r²SCAN+rVV10 predicts that K2InPuCl8 (#10) has a DOS effective mass md* of the conduction band of 12 m₀, a CB effective density of states at 300 K of 1.1e+21 per cm³, an energy of the next same-spin conduction band above the lowest conduction band of 0.20 eV, a spin splitting between the conduction band edges of 0.71 eV, a density of states effective mass of holes of 20 m₀ and a hole effective density of states (Nv) at 300 K of 2.2e+21 per cm³.

DFT (r2SCAN) predicts that Li3GdP2 (#164) has a DOS effective mass md* of the conduction band of 1.0 m₀, a CB effective density of states at 300 K of 2.6e+19 per cm³, an energy of the next same-spin conduction band above the lowest conduction band of 0.54 eV, a mh* of 0.47 m₀, a density of states effective mass of holes of 0.82 m₀ and a hole effective density of states (Nv) at 300 K of 1.9e+19 per cm³.

r²SCAN+rVV10 predicts that PtGeSe3 (#12) has a DOS effective mass md* of the conduction band of 0.41 m₀, a CB effective density of states at 300 K of 6.6e+18 per cm³, an energy separation between the two lowest conduction bands of 0.99 eV, a mh* of 0.83 m₀, a density of states effective mass of holes of 0.92 m₀ and a hole effective density of states (Nv) at 300 K of 2.2e+19 per cm³.

DFT (r2SCAN) gives Cs3Ca2CdF9 (#164) a DOS effective mass md* of the conduction band of 0.66 m₀, a CB effective density of states at 300 K of 1.3e+19 per cm³, an energy separation between the two lowest conduction bands of 2.05 eV, a mh* of 7.4 m₀, a density of states effective mass of holes of 17 m₀ and a hole effective density of states (Nv) at 300 K of 1.7e+21 per cm³.

r²SCAN+U gives Ce3NbO7 (Cmcm) a DOS effective mass md* of the conduction band of 4.3 m₀, a CB effective density of states at 300 K of 2.2e+20 per cm³, an energy of the next same-spin conduction band above the lowest conduction band of 0.00 eV, a density of states effective mass of holes of 33 m₀, a hole effective density of states (Nv) at 300 K of 4.8e+21 per cm³ and a separation of the two highest valence bands in the VBM spin channel of 0.00 eV.

r²SCAN+rVV10 gives C5H5N9O6 (#2) a DOS effective mass md* of the conduction band of 4.9 m₀, a CB effective density of states at 300 K of 2.7e+20 per cm³, an energy separation between the two lowest conduction bands of 0.08 eV, a mh* of 6.0 m₀, a density of states effective mass of holes of 11 m₀ and a hole effective density of states (Nv) at 300 K of 9.7e+20 per cm³.

r²SCAN+rVV10 predicts that HfSnO3 (#148) has a DOS effective mass md* of the conduction band of 4.2 m₀, a CB effective density of states at 300 K of 2.2e+20 per cm³, an energy separation between the two lowest conduction bands of 0.32 eV, a mh* of 0.57 m₀, a density of states effective mass of holes of 0.56 m₀ and a hole effective density of states (Nv) at 300 K of 1.1e+19 per cm³.

r²SCAN+U gives Rb2InMoF6 (#225) a DOS effective mass md* of the conduction band of 3.2 m₀, a CB effective density of states at 300 K of 1.4e+20 per cm³, an energy of the next same-spin conduction band above the lowest conduction band of 0.02 eV, a mh* of 1.1 m₀, a density of states effective mass of holes of 2.6 m₀ and a hole effective density of states (Nv) at 300 K of 1.1e+20 per cm³.

DFT (r2SCAN) gives Ca3SnF2 (#63) a DOS effective mass md* of the conduction band of 1.5 m₀, a CB effective density of states at 300 K of 4.5e+19 per cm³, an energy separation between the two lowest conduction bands of 0.22 eV, a mh* of 1.5 m₀, a density of states effective mass of holes of 3.9 m₀ and a hole effective density of states (Nv) at 300 K of 1.9e+20 per cm³.

r²SCAN+rVV10 gives RbBaCl3 (R3c) a DOS effective mass md* of the conduction band of 0.49 m₀, a CB effective density of states at 300 K of 8.5e+18 per cm³, an energy separation between the two lowest conduction bands of 1.10 eV, a mh* of 20 m₀, a density of states effective mass of holes of 27 m₀ and a hole effective density of states (Nv) at 300 K of 3.5e+21 per cm³.

r²SCAN+rVV10 predicts that K3La3PaS8 (R-3m) has a DOS effective mass md* of the conduction band of 0.71 m₀, a CB effective density of states at 300 K of 1.5e+19 per cm³, an energy of the next same-spin conduction band above the lowest conduction band of 0.22 eV, a spin splitting between the conduction band edges of 0.08 eV, a density of states effective mass of holes of 9.4 m₀ and a hole effective density of states (Nv) at 300 K of 7.2e+20 per cm³.

r²SCAN+rVV10 gives K4GaBr7 (#5) a DOS effective mass md* of the conduction band of 1.1 m₀, a CB effective density of states at 300 K of 2.8e+19 per cm³, an energy separation between the two lowest conduction bands of 1.84 eV, a mh* of 9.6 m₀, a density of states effective mass of holes of 8.2 m₀ and a hole effective density of states (Nv) at 300 K of 5.9e+20 per cm³.

r²SCAN+rVV10 predicts that K2PtTe2 (#71) has a DOS effective mass md* of the conduction band of 2.0 m₀, a CB effective density of states at 300 K of 7.2e+19 per cm³, an energy separation between the two lowest conduction bands of 2.13 eV, a mh* of 1.4 m₀, a density of states effective mass of holes of 1.8 m₀ and a hole effective density of states (Nv) at 300 K of 5.9e+19 per cm³.

r²SCAN+rVV10 predicts that Tl3Pu3HfS8 (R-3m) has a DOS effective mass md* of the conduction band of 14 m₀, a CB effective density of states at 300 K of 1.4e+21 per cm³, an energy of the next same-spin conduction band above the lowest conduction band of 0.01 eV, a mh* of 4.3 m₀, a density of states effective mass of holes of 3.9 m₀ and a hole effective density of states (Nv) at 300 K of 1.9e+20 per cm³.

DFT (r2SCAN) gives LiNbAs2O7 (#1) a DOS effective mass md* of the conduction band of 5.2 m₀, a CB effective density of states at 300 K of 3e+20 per cm³, an energy separation between the two lowest conduction bands of 0.93 eV, a mh* of 2.7 m₀, a density of states effective mass of holes of 4.6 m₀ and a hole effective density of states (Nv) at 300 K of 2.5e+20 per cm³.

r²SCAN+rVV10 predicts that Na4ThSe4 (#12) has a DOS effective mass md* of the conduction band of 2.6 m₀, a CB effective density of states at 300 K of 1.1e+20 per cm³, an energy separation between the two lowest conduction bands of 0.41 eV, a mh* of 1.5 m₀, a density of states effective mass of holes of 3.3 m₀ and a hole effective density of states (Nv) at 300 K of 1.5e+20 per cm³.

DFT (r2SCAN) gives GeO2 (#15) a DOS effective mass md* of the conduction band of 0.50 m₀, a CB effective density of states at 300 K of 8.9e+18 per cm³, an energy separation between the two lowest conduction bands of 3.09 eV, a mh* of 7.2 m₀, a density of states effective mass of holes of 13 m₀ and a hole effective density of states (Nv) at 300 K of 1.2e+21 per cm³.

DFT (r2SCAN) gives Y2CuB4O10 (#14) a DOS effective mass md* of the conduction band of 10 m₀, a CB effective density of states at 300 K of 8.5e+20 per cm³, an energy of the next same-spin conduction band above the lowest conduction band of 0.00 eV, a spin splitting between the conduction band edges of 3.50 eV, a mh* of 37 m₀ and a density of states effective mass of holes of 14 m₀.

r²SCAN+rVV10 gives C4H10Cl4MoO2 (#9) a DOS effective mass md* of the conduction band of 14 m₀, a CB effective density of states at 300 K of 1.3e+21 per cm³, an energy of the next same-spin conduction band above the lowest conduction band of 0.00 eV, a spin splitting between the conduction band edges of 0.87 eV, a mh* of 42 m₀ and a density of states effective mass of holes of 12 m₀.

r²SCAN+rVV10 gives K3Pr2ErTe6 (C2/m) a DOS effective mass md* of the conduction band of 1.4 m₀, a CB effective density of states at 300 K of 3.9e+19 per cm³, an energy separation between the two lowest conduction bands of 0.19 eV, a mh* of 0.55 m₀, a density of states effective mass of holes of 0.99 m₀ and a hole effective density of states (Nv) at 300 K of 2.5e+19 per cm³.

DFT (r2SCAN) predicts that CaAs2O6 (#15) has a DOS effective mass md* of the conduction band of 0.46 m₀, a CB effective density of states at 300 K of 7.9e+18 per cm³, an energy separation between the two lowest conduction bands of 1.48 eV, a mh* of 2.0 m₀, a density of states effective mass of holes of 3.2 m₀ and a hole effective density of states (Nv) at 300 K of 1.4e+20 per cm³.

DFT (r2SCAN) predicts that NaCl-type RaO has a DOS effective mass md* of the conduction band of 1.2 m₀, a CB effective density of states at 300 K of 3.2e+19 per cm³, an energy separation between the two lowest conduction bands of 3.77 eV, a mh* of 0.94 m₀, a density of states effective mass of holes of 3.4 m₀ and a hole effective density of states (Nv) at 300 K of 1.6e+20 per cm³.

r²SCAN+U predicts that Rb2KMnO4 (#44) has a DOS effective mass md* of the conduction band of 8.7 m₀, a CB effective density of states at 300 K of 6.5e+20 per cm³, an energy of the next same-spin conduction band above the lowest conduction band of 0.12 eV, a spin splitting between the conduction band edges of 0.27 eV, a mh* of 4.1 m₀ and a density of states effective mass of holes of 2.5 m₀.

r²SCAN+rVV10 predicts that LiCdPSe4 (#82) has a DOS effective mass md* of the conduction band of 1.1 m₀, a CB effective density of states at 300 K of 3.1e+19 per cm³, an energy separation between the two lowest conduction bands of 1.39 eV, a mh* of 0.92 m₀, a density of states effective mass of holes of 1.4 m₀ and a hole effective density of states (Nv) at 300 K of 4e+19 per cm³.

r²SCAN+U gives Mn3O4 (I41/a) a DOS effective mass md* of the conduction band of 5.0 m₀, a CB effective density of states at 300 K of 2.8e+20 per cm³, an energy of the next same-spin conduction band above the lowest conduction band of 0.02 eV, a mh* of 11 m₀, a density of states effective mass of holes of 12 m₀ and a hole effective density of states (Nv) at 300 K of 1.1e+21 per cm³.

DFT (r2SCAN) predicts that MgGeO3 ilmenite has a DOS effective mass md* of the conduction band of 0.36 m₀, a CB effective density of states at 300 K of 5.4e+18 per cm³, an energy separation between the two lowest conduction bands of 2.90 eV, a mh* of 3.4 m₀, a density of states effective mass of holes of 11 m₀ and a hole effective density of states (Nv) at 300 K of 9e+20 per cm³.

DFT (r2SCAN) predicts that CsNpSbO6 (#74) has a DOS effective mass md* of the conduction band of 1.0 m₀, a CB effective density of states at 300 K of 2.6e+19 per cm³, an energy of the next same-spin conduction band above the lowest conduction band of 0.26 eV, a density of states effective mass of holes of 39 m₀, a hole effective density of states (Nv) at 300 K of 6e+21 per cm³ and a separation of the two highest valence bands in the VBM spin channel of 0.21 eV.

DFT (r2SCAN) predicts that CaSiN2 (I-42d) has a DOS effective mass md* of the conduction band of 6.1 m₀, a CB effective density of states at 300 K of 3.8e+20 per cm³, an energy separation between the two lowest conduction bands of 0.51 eV, a mh* of 1.7 m₀, a density of states effective mass of holes of 3.5 m₀ and a hole effective density of states (Nv) at 300 K of 1.7e+20 per cm³.

DFT (r2SCAN) gives CuMo2O7 (P2/c) a DOS effective mass md* of the conduction band of 4.1 m₀, a CB effective density of states at 300 K of 2.1e+20 per cm³, an energy of the next same-spin conduction band above the lowest conduction band of 0.09 eV, a density of states effective mass of holes of 13 m₀, a hole effective density of states (Nv) at 300 K of 1.2e+21 per cm³ and a separation of the two highest valence bands in the VBM spin channel of 0.07 eV.

DFT (r2SCAN) gives Li3Tm2ScSe6 (C2/m) a DOS effective mass md* of the conduction band of 1.2 m₀, a CB effective density of states at 300 K of 3.4e+19 per cm³, an energy separation between the two lowest conduction bands of 0.42 eV, a mh* of 0.81 m₀, a density of states effective mass of holes of 2.7 m₀ and a hole effective density of states (Nv) at 300 K of 1.1e+20 per cm³.

DFT (r2SCAN) predicts that PrPmO2S (#156) has a DOS effective mass md* of the conduction band of 1.0 m₀, a CB effective density of states at 300 K of 2.7e+19 per cm³, an energy separation between the two lowest conduction bands of 2.07 eV, a mh* of 1.3 m₀, a density of states effective mass of holes of 2.8 m₀ and a hole effective density of states (Nv) at 300 K of 1.2e+20 per cm³.

r²SCAN+rVV10 predicts that Cs2Er2PuS6 (#12) has a DOS effective mass md* of the conduction band of 15 m₀, a CB effective density of states at 300 K of 1.5e+21 per cm³, an energy of the next same-spin conduction band above the lowest conduction band of 0.18 eV, a mh* of 2.2 m₀, a density of states effective mass of holes of 3.2 m₀ and a hole effective density of states (Nv) at 300 K of 1.4e+20 per cm³.